Calculated properties

- Zr2TiSi3O12 in P2: PBE ΔEf -2.93 eV atom⁻¹